First-principles data

At the scalar-relativistic LDA level, an isolated neutral Be–O atom pair (energies in the center-of-mass system, collision at zero impact parameter, lowest state found) (remark: not checked against measurements) shows a turning-point distance for a collision energy of 1000 eV of 0.1797 Å and a turning-point distance for a collision energy of 3000 eV of 0.0912 Å.